First-principles data

r²SCAN gives a Ti2ZnAl(1 1 0) slab in No. 123 (film 5.9 angstroms in thickness) a surface energy of 1.8 J/m2.

PBEsol gives a MgAg2SiS4(1 0 0) slab in No. 121 (film 11.0 angstroms in thickness) a surface energy of 0.7 J/m2.

PET-OMat-S (machine-learned potential) gives a SrLaAuGe(1 1 0) slab in No. 216 (film 10.6 angstroms in thickness) a surface energy of 0.5 J/m2.

vdW-DF3-opt2 gives a SrHOCl(11-20) slab in No. 186 (film 10.3 angstroms in thickness) (remark: doubtful: it includes the strain energy of another functional's geometry) a surface energy of 0.6 J/m2.

PET-OMat-S (machine-learned potential) predicts that a Ti4CoCu3(1 0 0) slab in No. 107 (film 6.4 angstroms in thickness) has a surface energy of 1.8 J/m2.

r²SCAN gives a Ta2Mo3(0001) slab in No. 166 (film 13.9 angstroms in thickness) a surface energy of 3.7 J/m2.

HSE06 predicts that a Ga5P3As2(0 1 0) slab in No. 8 (film 5.9 angstroms in thickness) has a surface energy of 0.8 J/m2.

r²SCAN gives a ZrCd(1 0 1) slab in No. 129 (film 8.7 angstroms in thickness) a surface energy of 1.4 J/m2.